Computed values

When a neutral Bi-site vacancy (V_Bi) (site 2 of 6) in Bi3Te2Se (space group P3m1) (relative to the pure elements, supercell of 36 atoms) is calculated with TPSS (remark: doubtful: it includes the strain energy of another functional's geometry), the defect formation energy is 1.48 eV.
When a neutral In-site vacancy (V_In) in ordered InP0.5As0.5 (space group P-4m2) (relative to the pure elements, supercell of 32 atoms) is calculated with DFT (PBEsol) (remark: doubtful), the defect formation energy is 3.24 eV.
We ran r2SCAN meta-GGA on a neutral O-site vacancy (V_O) (next to 2 Ta) in TaYO4 (space group I-4m2) (relative to the pure elements, supercell of 30 atoms) and found that its defect formation energy is 6.65 eV.
We ran DFT (PBE) on a neutral Al vacancy in ScAlO3 (space group R3c) (40-atom cell, from the pure elements) and found that its defect formation energy is 11.64 eV.
We ran r2SCAN meta-GGA on a neutral W-site vacancy (V_W) in CrWO4 (space group P-42_1m) (relative to the pure elements, supercell of 24 atoms) (remark: doubtful: it includes the strain energy of another functional's geometry) and found that its defect formation energy is 4.80 eV.
When a neutral V vacancy in CoV2O6 (space group C2/m) (27-atom cell, from the pure elements) is calculated with DFT (PBE) (remark: doubtful: it includes the strain energy of another functional's geometry), the defect formation energy is 9.03 eV.
When a neutral O-site vacancy (V_O) in MnO (space group R-3m) (supercell size: 28 atoms, chemical potential limit: Mn-rich) is calculated with r2SCAN+rVV10, the defect formation energy is 1.13 eV.
We ran vdW-DF on a neutral K vacancy in KLaTi2O6 (space group P4/mmm) (40-atom cell, from the pure elements) (remark: doubtful: it includes the strain energy of another functional's geometry) and found that its defect formation energy is 4.08 eV.
When a neutral B interstitial in TaNbCN (space group R3m) (28-atom cell, from the pure elements) is calculated with DFT (PBE) (remark: doubtful: it includes the strain energy of another functional's geometry), the defect formation energy is 4.45 eV.
When a neutral Cd-site vacancy (V_Cd) in zinc-blende CdO (supercell size: 32 atoms, chemical potential limit: O-rich) is calculated with SevenNet-0 (machine-learned potential), the defect formation energy is 2.45 eV.
When neutral antisite Si on the Os sublattice (Si_Os) in B20 OsSi (supercell size: 32 atoms, chemical potential limit: Si-rich) is calculated with DFT (PBE), the defect formation energy is 1.61 eV.
We ran DFT (PBEsol) on neutral antisite Bi on the Cu sublattice (Bi_Cu) in BiSnCu2 (space group P-6m2) (relative to the pure elements, supercell of 32 atoms) and found that its defect formation energy is 1.46 eV.
We ran vdW-DF-cx on neutral interstitial F (F_i) in K2GeF6 (space group P-3) (relative to the pure elements, supercell of 27 atoms) (remark: doubtful: it includes the strain energy of another functional's geometry) and found that its defect formation energy is 1.06 eV.
When a neutral O-site vacancy (V_O) in alpha-PbO2-type SnO2 (space group Pbcn) (supercell size: 48 atoms, chemical potential limit: O-rich) is calculated with MACE-MPA-0 (machine-learned potential), the defect formation energy is 4.10 eV.
We ran DFT (PBE) on neutral antisite Ga on the P sublattice (Ga_P) in ordered Ga0.5Al0.5P (space group P-4m2) (relative to the pure elements, supercell of 32 atoms) and found that its defect formation energy is 3.19 eV.
When a neutral Fe interstitial in Sr2FeH6 (space group Fm-3m) (36-atom cell, from the pure elements) is calculated with r2SCAN meta-GGA, the defect formation energy is 2.72 eV.
When neutral antisite Cu on the Si sublattice (Cu_Si) (next to 3 Cu and 6 Sc) in CuScSi (space group P31m) (relative to the pure elements, supercell of 27 atoms) is calculated with MACE-MPA-0 (machine-learned potential), the defect formation energy is 1.70 eV.
When a neutral O vacancy (site 2 of 8) in HfZrTi2O8 (space group Cm) (36-atom cell, from the pure elements) is calculated with DFT (PBE) (remark: doubtful: it includes the strain energy of another functional's geometry), the defect formation energy is 5.47 eV.
When neutral interstitial Hf (Hf_i) in SnZrHfS6 (space group P3m1) (relative to the pure elements, supercell of 36 atoms) is calculated with vdW-DF-cx (remark: doubtful: it includes the strain energy of another functional's geometry), the defect formation energy is -2.36 eV.
We ran DFT (PBEsol) on a neutral Te-site vacancy (V_Te) in alpha-TeO2 (supercell size: 24 atoms, chemical potential limit: Te-rich) and found that its defect formation energy is 5.32 eV.
When a neutral Pd-site vacancy (V_Pd) in PdPtSi2 (space group P2_1/m) (relative to the pure elements, supercell of 32 atoms) is calculated with PET-OMAD-S (machine-learned potential), the defect formation energy is 1.90 eV.
When neutral interstitial P (P_i) in ordered In0.5Ga0.5P (space group Cm) (relative to the pure elements, supercell of 36 atoms) is calculated with DFT (PBE), the defect formation energy is 2.37 eV.
We ran DFT (PBEsol) on neutral antisite In on the Y sublattice (In_Y) (site 4 of 4) in AlInY4N6 (space group P3m1) (relative to the pure elements, supercell of 36 atoms) and found that its defect formation energy is 3.91 eV.
We ran DFT (PBE) on neutral antisite N on the C sublattice (N_C) in Hf2CN (space group P4/mmm) (relative to the pure elements, supercell of 32 atoms) (remark: doubtful: it includes the strain energy of another functional's geometry) and found that its defect formation energy is -1.51 eV.
We ran PET-OMat-S (machine-learned potential) on a neutral Al-site vacancy (V_Al) in Al2Ti4CN (space group P-3m1) (relative to the pure elements, supercell of 32 atoms) and found that its defect formation energy is 2.65 eV.
We ran WC on neutral interstitial Li (Li_i) in rock-salt MgS (supercell size: 32 atoms, chemical potential limit: S-rich) (remark: doubtful: it includes the strain energy of another functional's geometry) and found that its defect formation energy is 1.79 eV.
We ran optB86b-vdW on a neutral Cu-on-Ir antisite in IrCuAl2 (space group Cmme) (32-atom cell, from the pure elements) (remark: doubtful: it includes the strain energy of another functional's geometry) and found that its defect formation energy is 2.84 eV.
When a neutral Ga-on-In antisite (site 2 of 3) in In3Ga2As5 (space group Cm) (30-atom cell, from the pure elements) is calculated with r2SCAN meta-GGA, the defect formation energy is -0.16 eV.
We ran r2SCAN meta-GGA on a neutral Lu-site vacancy (V_Lu) in B2 IrLu (supercell size: 32 atoms, chemical potential limit: Ir-rich) and found that its defect formation energy is 2.45 eV.
We ran r2SCAN meta-GGA on a neutral N-site vacancy (V_N) (next to 5 Ta and 1 Ti) in Ta2TiN3 (space group I4/mmm) (relative to the pure elements, supercell of 30 atoms) (remark: doubtful: it includes the strain energy of another functional's geometry) and found that its defect formation energy is 0.42 eV.
When a neutral Hg-site vacancy (V_Hg) (next to 3 S and 1 Se) in ZnHgSSe (space group P3m1) (relative to the pure elements, supercell of 32 atoms) is calculated with DFT (PBEsol) (remark: doubtful), the defect formation energy is 1.68 eV.
We ran SevenNet-l3i5+D3(BJ) (machine-learned potential) on a neutral In-site vacancy (V_In) in Al2InSc2N5 (space group R3m) (relative to the pure elements, supercell of 40 atoms) and found that its defect formation energy is 2.96 eV.